V_O near the HfO2/GaN(0001) interface, 3.9 Å into the amorphous HfO2 from interface 2, the N face, (000-1), of GaN against HfO2, at a site bonded to 4 Hf
functional: HSE06
remark: one site in one model; a metastable level; this method missed its lab check
vertical level above valence band of GaN (charge +1 to 0): 3.70 eV
relaxation energy after the vertical transition (charge +1 to 0): 1.03 eV
vertical level above valence band of GaN (charge 0 to +1): 1.60 eV
relaxation energy after the vertical transition (charge 0 to +1): 1.07 eV
mass-weighted displacement ΔQ between the charge states (+1/0): 4.9 amu^½ Å

H interstitial defect near the SiO2–GaN(1-100) interface, 0.1 Å into the amorphous SiO2 from interface 1, bonded to 1 O at charge +1, bonded to 1 Si at charge -1
functional: HSE06
remark: one site in one model; a metastable level; the H stays a proton, with its electrons on the stack's own atoms; this method missed its lab check; includes rebonding
vertical level above valence band of GaN (charge -1 to 0): 1.05 eV
relaxation energy after the vertical transition (charge -1 to 0): 1.41 eV
mass-weighted displacement ΔQ between the charge states (0/-1): 2.9 amu^½ Å